Calculated properties

crystal  symmetry  case  method  remark  result
alpha-Al2O3  R-3c  interstitial Ag, charge +2, spin 1/2, about Ci symmetry, nucleus: O with 4 Al at 1.85 to 1.98 Å, 4.63 Å from the atom with the most spin, mean of 2 alike  DD-PBE0 on HSE06 geometries  -  ¹⁷O A_iso -2.09 MHz; uniaxial hyperfine constant b of the oxygen-17 nucleus (A∥ = a + 2b) -1.00 MHz; nuclear quadrupole coupling constant of ¹⁷O 2.39 MHz; integrated spin magnetization in the atom's Voronoi volume 0.005 electrons
monoclinic hafnium dioxide  -  zirconium-silicon pair (ZrHf–SiHf), charge +1, spin 1/2, about C1 symmetry, nucleus: O with 1 Si at 1.78 Å, 1 Hf at 2.39 Å and 1 Zr at 2.52 Å, 2.18 Å from the atom with the most spin  r²SCAN on HSE06 geometries  in a test radical the isotropic part was over 25% off the all-electron value  ¹⁷O A_iso -79.4 MHz; uniaxial hyperfine constant b of the oxygen-17 nucleus (A∥ = a + 2b) -70.0 MHz
monoclinic zirconium oxide  P2₁/c  beryllium at the zirconium position (BeZr), charge -1, spin 1/2, about C1 symmetry, nucleus: O with 3 Zr at 2.10 to 2.20 Å and 1 O at 2.19 Å, 2.19 Å from the atom with the most spin  PBEsol on HSE06 geometries  this charge is never the stable one  ¹⁷O A_iso -38.2 MHz; uniaxial hyperfine constant b of the oxygen-17 nucleus (A∥ = a + 2b) -50.5 MHz; nuclear quadrupole coupling constant of ¹⁷O -5.34 MHz; integrated spin magnetization in the atom's Voronoi volume 0.329 electrons
rutile (titania)  -  technetium at the titanium position (TcTi), charge -1, spin 1, about D2h symmetry, nucleus: O with 3 Ti at 1.92 to 2.02 Å, 3.5 Å from the atom with the most spin, mean of 4 alike  HSE06  -  ¹⁷O A_iso 0.44 MHz; uniaxial hyperfine constant b of the oxygen-17 nucleus (A∥ = a + 2b) -0.15 MHz; nuclear quadrupole coupling constant of ¹⁷O 1.79 MHz; η_Q 0.84; integrated spin magnetization in the atom's Voronoi volume -0.001 electrons; atomic p spin population ρ_p (PAW sphere) -0.001 electrons
zircon-type ZrSiO₄  -  phosphorus at the silicon position (PSi), charge -2, spin 1/2, about C1 symmetry, nucleus: O with 1 Si at 1.67 Å and 2 Zr at 2.12 to 2.14 Å, 2.72 Å from the atom with the most spin  r²SCAN on HSE06 geometries  this charge is never the stable one; in a test radical the isotropic part was over 25% off the all-electron value  ¹⁷O A_iso -16.0 MHz; uniaxial hyperfine constant b of the oxygen-17 nucleus (A∥ = a + 2b) -1.54 MHz
cubic Y2O3  Ia-3  Co on Y's site, charge +2, spin 3, on the Y site with 6 O at a mean 2.28 Å, about C1 symmetry, nucleus: O with 3 Y at 2.25 to 2.35 Å, 2.85 Å from the atom with the most spin  r²SCAN on HSE06 geometries  a lower, rearranged state exists; in a test radical the isotropic part was over 25% off the all-electron value  ¹⁷O A_iso -13.9 MHz; uniaxial hyperfine constant b of the oxygen-17 nucleus (A∥ = a + 2b) -18.6 MHz
A-type lanthanum(III) oxide  -  manganese at the lanthanum position (MnLa), charge -1, spin 5/2, about C3v symmetry, nucleus: O with 1 Mn at 2.15 Å and 3 La at 2.33 Å, 2.15 Å from the atom with the most spin  HSE06  -  ¹⁷O A_iso -7.42 MHz; uniaxial hyperfine constant b of the oxygen-17 nucleus (A∥ = a + 2b) -1.16 MHz; nuclear quadrupole coupling constant of ¹⁷O -1.72 MHz; η_Q 0.00; integrated spin magnetization in the atom's Voronoi volume 0.072 electrons; s-orbital spin population in the atom's PAW sphere 0.004 electrons
HfZrO4  Pc  Pt on Hf's site, polar orthorhombic phase, Hf and Zr in alternate (001) planes, charge -1, spin 1/2, about C1 symmetry, nucleus: O with 2 Zr at 2.06 to 2.16 Å and 1 Hf at 2.10 Å, 2.63 Å from the atom with the most spin  r²SCAN on HSE06 geometries  in a test radical the isotropic part was over 25% off the all-electron value  ¹⁷O A_iso -28.5 MHz; uniaxial hyperfine constant b of the oxygen-17 nucleus (A∥ = a + 2b) -7.34 MHz
tetragonal strontium titanium oxide  I4/mcm  platinum at the titanium position (PtTi), charge +1, spin 1/2, about C1 symmetry, nucleus: O with 1 Pt at 1.94 Å, 1 Ti at 2.04 Å and 3 Sr at 2.66 to 2.78 Å, 1.94 Å from the atom with the most spin  r²SCAN on HSE06 geometries  some of the distortion may be the host's own; in a test radical the isotropic part was over 25% off the all-electron value  ¹⁷O A_iso -13.1 MHz; uniaxial hyperfine constant b of the oxygen-17 nucleus (A∥ = a + 2b) -18.7 MHz
rock-salt magnesia  -  rhodium at the magnesium position (RhMg), charge +2, spin 1/2, about D4h symmetry, nucleus: O with 1 Rh at 1.99 Å and 5 Mg at 2.15 to 2.29 Å, 1.99 Å from the atom with the most spin, mean of 4 alike  PBEsol on HSE06 geometries  -  ¹⁷O A_iso -2.61 MHz; uniaxial hyperfine constant b of the oxygen-17 nucleus (A∥ = a + 2b) -13.3 MHz; nuclear quadrupole coupling constant of ¹⁷O -4.86 MHz; integrated spin magnetization in the atom's Voronoi volume 0.080 electrons
zircon-type hafnium orthosilicate  -  copper at the hafnium position (CuHf), charge 0, spin 3/2, about Cs symmetry, nucleus: O with 1 Si at 1.67 Å and 1 Hf at 2.15 Å, 2.88 Å from the atom with the most spin  r²SCAN on HSE06 geometries  a lower, rearranged state exists; the ground state is unsure; in a test radical the isotropic part was over 25% off the all-electron value  ¹⁷O A_iso -27.1 MHz; uniaxial hyperfine constant b of the oxygen-17 nucleus (A∥ = a + 2b) -33.2 MHz
rutile germanium oxide  -  iron at the germanium position (FeGe), charge 0, spin 1, about D2h symmetry, nucleus: O with 1 Fe at 1.87 Å and 2 Ge at 1.87 to 1.91 Å, 1.87 Å from the atom with the most spin, mean of 4 alike  DD-PBE0 on HSE06 geometries  -  ¹⁷O A_iso -1.04 MHz; uniaxial hyperfine constant b of the oxygen-17 nucleus (A∥ = a + 2b) -5.92 MHz; nuclear quadrupole coupling constant of ¹⁷O 7.57 MHz; integrated spin magnetization in the atom's Voronoi volume 0.012 electrons
monoclinic gallia  -  beryllium at the gallium position (BeGa), charge 0, spin 1/2, on the Ga site with 4 O at a mean 1.84 Å, about Cs symmetry, nucleus: O with 1 Be at 1.98 Å and 2 Ga at 2.09 Å, with the most spin  r²SCAN on HSE06 geometries  in a test radical the isotropic part was over 25% off the all-electron value  ¹⁷O A_iso -102 MHz; uniaxial hyperfine constant b of the oxygen-17 nucleus (A∥ = a + 2b) -124 MHz
α-quartz silicon dioxide  -  sulfur-boron pair (SO–BSi), charge +2, spin 1/2, about C1 symmetry, nucleus: O with 2 Si at 1.60 to 1.65 Å, 2.97 Å from the atom with the most spin  DD-PBE0 on HSE06 geometries  -  ¹⁷O A_iso -8.98 MHz; uniaxial hyperfine constant b of the oxygen-17 nucleus (A∥ = a + 2b) -1.82 MHz; nuclear quadrupole coupling constant of ¹⁷O -5.76 MHz; integrated spin magnetization in the atom's Voronoi volume 0.012 electrons